Computed values

Crystal & Space group & Case & Theory & Remark & Result \\
\hline
NbMo3Co8 & P-4m2 & - & PBE & - & enthalpy of formation -0.02 eV atom⁻¹ \\
hexagonal SSeTi & P63mc & two-dimensional structure, 2-layer & LDA & doubtful & E_vac − E_VBM 6.25 eV \\